Calculations on HgYTlS₃ in Cmcm, no. 63 with r2SCAN+rVV10 yield an electron effective mass along [001] of 0.22 m_0, an electron effective mass along the a axis of 1.4 m_0 and an electron effective mass me* along the b direction of 2.4 m_0.
With r2SCAN, we obtain for kesterite-type ZnCu₂GeSe₄ an in-plane electron effective mass m*ab of 0.084 m_0 and an electron effective mass along [001] of 0.074 m_0.
With r2SCAN+U, we obtain for Cr3O4 in I41/amd an in-plane electron effective mass m*ab of 2.5 m_0 and an electron effective mass along [001] of 0.73 m_0.
With r2SCAN+rVV10, we obtain for C₇H₆N₆O₆ in P-1, no. 2 an electron effective mass at 9° from the a axis of 4.8 m_0 and an electron effective mass at 14° from the c axis of 11 m_0.
Calculations on ZnSb2 in P21/c with r2SCAN+rVV10 yield an electron effective mass at 9° from the c axis of 0.12 m_0, an electron mass in a direction 9° away from the perpendicular to the b–c plane of 0.28 m_0 and an electron effective mass me* along the b direction of 0.36 m_0.
Calculations on Ga₂CaO₄ in Pna2₁, no. 33 with r2SCAN yield an electron effective mass along [001] of 0.36 m_0, an electron effective mass along the a axis of 0.37 m_0 and an electron effective mass me* along the b direction of 0.40 m_0.
Calculations on NaIrF6 in C2/m with r2SCAN yield an electron effective mass me* along the b direction of 14 m_0.
With r2SCAN, we obtain for RbLiGeF6 in P312 an in-plane electron effective mass m*ab of 0.68 m_0 and an electron effective mass along [001] of 0.67 m_0.
With r2SCAN, we obtain for Al₃RbP₆O₂₀ in C222₁, no. 20 an electron effective mass me* along the b direction of 0.52 m_0, an electron effective mass along the a axis of 0.52 m_0 and an electron effective mass along [001] of 0.53 m_0.
Calculations on CoZnF₆ in R-3, no. 148 with r2SCAN+U yield an in-plane electron effective mass m*ab of 22 m_0.
Calculations on C₁₁H₁₀Cl₄N₂Pd in P-1, no. 2 with r2SCAN+rVV10 yield a conduction-band effective mass at 10° from [101] of 3.9 m_0, a conduction-band effective mass at 19° from [10−1] of 12 m_0 and an effective electron mass at 12° to the b* axis of 38 m_0.
Calculations on HfPbS₃ in Pnma, no. 62 with r2SCAN yield an electron effective mass me* along the b direction of 0.28 m_0, an electron effective mass along the a axis of 3.4 m_0 and an electron effective mass along [001] of 7.3 m_0.